Within HSE06, a regular Hf-O bond near the interface of amorphous HfO2 on amorphous SiO2 (2.1 Å into the amorphous HfO2 from interface 1, total charge 0, reaction: among the atoms of Hf-O + NH3, a step that breaks Hf-O, Hf-O, Hf-O, Hf-O, Hf-O, Hf-O, Hf-O and N-H and forms Hf-O, Hf-N, Hf-O and O-H) (remark: one path at one site in one model; an end point may not be fully relaxed; not checked against measurements) is found to have an energy of the initial state relative to the neutral site alone and NH3 in the gas of -0.08 eV and an energy of the final state relative to the neutral site alone and NH3 in the gas of 2.40 eV.